DFT results

Compound; Symmetry; Method; Result
Ti₄Rh₃Pt₂; C2/m, No. 12; DFT-r2SCAN; "ε2^inter(0.5 eV) 92; ε2^inter(0.75 eV) 55; ε2^inter(1 eV) 43; ε2^inter(1.25 eV) 30; ε2^inter(1.5 eV) 28; ε2^inter(2 eV) 27"
K3PbIn3Br8; R-3m; r2SCAN+rVV10; "in-plane electron effective mass m*ab 0.40 m_0; effective electron mass in the c direction 1.1 m_0"
Si₂HI; P2₁, No. 4; r2SCAN+rVV10; "hull distance 54 meV atom⁻¹; crystal binding energy relative to isolated atoms 3.44 eV atom⁻¹; crystallographic density Dx 3.02 g/cm^3; formation energy per atom including spin-orbit coupling -0.083 eV atom⁻¹"
Au₂MnAl; P4/mmm, No. 123; DFT-r2SCAN; "R at λ = 450 nm 63 %; R at λ = 550 nm 61 %; R at λ = 633 nm 63 %; R at λ = 650 nm 63 %"
RbPuBr₃; Pnma, No. 62; r2SCAN+U; spontaneous magnetization 0.40 T
Sc₄InBiN₂; P6̄m2, No. 187; DFT-r2SCAN; bulk modulus B0 108 GPa
TaPt₂Zn₂; Cmmm, No. 65; DFT-r2SCAN; "average Bader volume of Ta 13.1 Å³; average Bader volume of Pt 19.2 Å³; average Bader volume of Zn 11.6 Å³"
Ca₅MgTe₆; C2/m, No. 12; DFT-HSE06; "theoretical smallest valence-to-conduction band separation at the same k-point 2.93 eV; theoretical E_gap with SO coupling 2.07 eV; theoretical lowest direct energy gap with spin–orbit effects 2.62 eV"